We ran r²SCAN+SOC on AgBiF4 in #141 (+0.8% biaxial strain in the (001) plane) and found that its energy relative to the unstrained cell is 0.712 meV/atom and its mean in-plane stress, positive in tension is 0.933 GPa. We ran r2SCAN on Ca2Au2AsP in #156 (+3.6% shear strain between [0001] and [11-20]) (remark: doubtful) and found that its energy relative to the unstrained cell is 2.329 meV/atom and its shear stress is 0.960 GPa. We ran PET-MAD-S 1.6 (machine-learned potential) on B8 magnesium telluride (+1.5% biaxial strain in the (0001) plane) and found that its energy relative to the unstrained cell is 4.074 meV/atom and its mean in-plane stress, positive in tension is 1.624 GPa. When SrSb2SnO6 in #146 (+3% uniaxial strain along [0001]) is calculated with r2SCAN (remark: doubtful), the energy relative to the unstrained cell is 2.859 meV/atom and the uniaxial stress, positive in tension is 1.704 GPa. We ran r2SCAN on ordered Ba0.5Ca0.5S in #166 (+0.8% biaxial strain in the (0001) plane) and found that its energy relative to the unstrained cell is 0.979 meV/atom and its mean in-plane stress, positive in tension is 0.698 GPa. We ran r²SCAN+rVV10 on Mg4SnSe2Te3 in R3m (+2% biaxial strain in the (0001) plane) and found that its energy relative to the unstrained cell is 6.218 meV/atom and its mean in-plane stress, positive in tension is 1.945 GPa. We ran Stillinger-Weber (force field) on Hg2Zn3S2Te3 in R3m (+1% biaxial strain in the (10-10) plane, other dimensions held) and found that its energy relative to the unstrained cell is 2.378 meV/atom and its mean in-plane stress, positive in tension is 1.395 GPa. When MgZn4SSe4 in I-4m2 (+2% uniaxial strain along [001]) is calculated with SevenNet-l3i5 (machine-learned potential), the energy relative to the unstrained cell is 1.196 meV/atom and the uniaxial stress, positive in tension is 0.836 GPa. When Fe4HfSi3 in P4/mmm (-3% biaxial strain in the (001) plane, other dimensions held) is calculated with PBEsol, the energy relative to the unstrained cell is 39.52 meV/atom and the mean in-plane stress, positive in tension is -19.93 GPa. We ran r2SCAN on BaAg2SiSe4 in I-42m (+1% biaxial strain in the (001) plane) and found that its energy relative to the unstrained cell is 1.315 meV/atom and its mean in-plane stress, positive in tension is 0.803 GPa. When CoPt4Ni in P4/mmm (+2.25% uniaxial strain along [100], other dimensions held) is calculated with MACE-MPA-0 (machine-learned potential), the energy relative to the unstrained cell is 8.044 meV/atom and the uniaxial stress, positive in tension is 7.608 GPa. We ran r2SCAN on ordered Ba0.25Ca0.75Ge2 in #155 (-3% uniaxial strain along [0001]) and found that its energy relative to the unstrained cell is 6.494 meV/atom and its uniaxial stress, positive in tension is -2.835 GPa. When Ti2Pd2GeSi in #160 (-1.2% biaxial strain in the (0001) plane) is calculated with PET-OMat-S (machine-learned potential), the energy relative to the unstrained cell is 4.251 meV/atom and the mean in-plane stress, positive in tension is -3.327 GPa. We ran GFN1-xTB (tight binding) on In4AlP4Sb in #44 (-0.75% uniaxial strain along [010]) and found that its energy relative to the unstrained cell is 0.282 meV/atom and its uniaxial stress, positive in tension is -0.468 GPa. When NbRh2Al3 in #123 (-2% biaxial strain in the (001) plane) is calculated with HSE06, the energy relative to the unstrained cell is 10.46 meV/atom and the mean in-plane stress, positive in tension is -6.092 GPa. When In2Ga2AlAs5 in I-4m2 (+1.6% biaxial strain in the (001) plane) is calculated with PBEsol, the energy relative to the unstrained cell is 3.565 meV/atom and the mean in-plane stress, positive in tension is 1.414 GPa.